Calculated properties

rigid-ion Morse (force field) predicts that Mg2GeSiO6 (Cc) has a minimum optical phonon frequency ω_min at the Γ point (imaginary modes negative) of 108.3 1/cm.

SevenNet-0 (machine-learned potential) gives NaSeO2F (P21/m) a minimum optical phonon frequency ω_min at the Γ point (imaginary modes negative) of 26.69 1/cm.

PBEsol gives Rb2CaCl2Br2 (I4/mmm) a minimum optical phonon frequency ω_min at the Γ point (imaginary modes negative) of 33.81 1/cm.

PET-OMat-S (machine-learned potential) predicts that InGaScBN4 (Pm) has a minimum optical phonon frequency ω_min at the Γ point (imaginary modes negative) of -473.7 1/cm.

MACE-MPA-0 (machine-learned potential) gives TaTi2Cr4Mo (Pmmm) a minimum optical phonon frequency ω_min at the Γ point (imaginary modes negative) of 92.91 1/cm.

PBEsol gives Tl3AsS3 (R3m) ((0001)-plane biaxial strain: +1.6%, cell clamped out of plane) a minimum optical phonon frequency ω_min at the Γ point (imaginary modes negative) of 21.24 1/cm.

PET-OMat-S (machine-learned potential) gives Co3Rh (Imm2) a minimum optical phonon frequency ω_min at the Γ point (imaginary modes negative) of 131.0 1/cm.

SevenNet-l3i5 (machine-learned potential) gives Cu2Mg2Ca3As4 (P-3m1) a minimum optical phonon frequency ω_min at the Γ point (imaginary modes negative) of 55.43 1/cm.

HSE06+D3(BJ) gives C2H8IN (C2/m) a minimum optical phonon frequency ω_min at the Γ point (imaginary modes negative) of 40.93 1/cm.

PET-OMat-S (machine-learned potential) gives ordered Sn0.5Si2.5N4 (Pm) a minimum optical phonon frequency ω_min at the Γ point (imaginary modes negative) of 107.0 1/cm.

PET-OMat-S (machine-learned potential) predicts that CoCuNaTeSe (P3m1) has a minimum optical phonon frequency ω_min at the Γ point (imaginary modes negative) of 21.12 1/cm.

PET-OMat-S (machine-learned potential) gives Rh3Pt3Ti2 (R-3m) a minimum optical phonon frequency ω_min at the Γ point (imaginary modes negative) of 82.47 1/cm.

r2SCAN predicts that Cu6ScLaCa (P6/mmm) has a minimum optical phonon frequency ω_min at the Γ point (imaginary modes negative) of -33.93 1/cm.

MACE-MPA-0 (machine-learned potential) predicts that CoPdTi2 (Pm) (remark: doubtful) has a minimum optical phonon frequency ω_min at the Γ point (imaginary modes negative) of 96.89 1/cm.

r2SCAN predicts that wurtzite indium nitride (under biaxial strain of +0.75% in the (0001) plane) has a minimum optical phonon frequency ω_min at the Γ point (imaginary modes negative) of 88.49 1/cm.

SevenNet-l3i5 (machine-learned potential) gives Cr2HfN (Cmmm) a minimum optical phonon frequency ω_min at the Γ point (imaginary modes negative) of 60.50 1/cm.

PET-OMAD-S+D3(BJ) (machine-learned potential) predicts that C6H21AlN3P (Cc) has a minimum optical phonon frequency ω_min at the Γ point (imaginary modes negative) of -27.73 1/cm.

LDA predicts that ZrW3S8 (P-6m2) has a minimum optical phonon frequency ω_min at the Γ point (imaginary modes negative) of 21.58 1/cm.

PET-OMat-S (machine-learned potential) predicts that Re4Cr3 (I4/mmm) has a minimum optical phonon frequency ω_min at the Γ point (imaginary modes negative) of 12.14 1/cm.

PBEsol predicts that BiSnIn3 (P21/m) has a minimum optical phonon frequency ω_min at the Γ point (imaginary modes negative) of 19.73 1/cm.

SevenNet-0 (machine-learned potential) gives Cu15Ni (P-6m2) a minimum optical phonon frequency ω_min at the Γ point (imaginary modes negative) of 73.50 1/cm.

PET-OMat-S (machine-learned potential) gives FeCsF6 (R-3) a minimum optical phonon frequency ω_min at the Γ point (imaginary modes negative) of 48.67 1/cm.

PBEsol gives Bi2Sr4S (I4/mmm) a minimum optical phonon frequency ω_min at the Γ point (imaginary modes negative) of 16.56 1/cm.

PBEsol gives RuNb2 (P-3m1) a minimum optical phonon frequency ω_min at the Γ point (imaginary modes negative) of 168.2 1/cm.